crystal & system & functional & remark & reaction energy ΔE for the same dissociation step (most stable product found relative to the isolated reactants, possibly bonded differently than in the equation) [eV] \\
\hline
fluorinated (-111) facet of m-HfO2 carrying 18.3 F per square nanometre & etch step *HfF4 + HF(g) → *HfF4-F + H (on 1 O) (HF splitting its H-F bond), Hf site with initial d(Hf–O) = 1.96, 1.98, 2.22 Å and d(Hf–F) = 2.01, 2.05, 2.14, 2.34 Å, 1.31 nm² supercell & rev-vdW-DF2//r2SCAN+rVV10 & not checked against measurements; an adsorbed atom ends beneath the surface; other bonds change too; the surface is metastable, as it has a lower form & -0.17 \\